(110) Pd surface, slab thickness = 6.9 Å
functional: LDA (VWN)
calculated electronic band gap: 0.0 eV
lab value: bulk Pd (Fm-3m): band gap = 0 eV (a metal, no gap)

Ba4Nb2O9 (P63/m), potassium-on-barium substitution (site 3 of 3), 1/8 substitution
functional: PBEsol
total spin magnetic moment of the cell: 1 Bohr magnetons
maximum local spin moment: 0.109 Bohr magnetons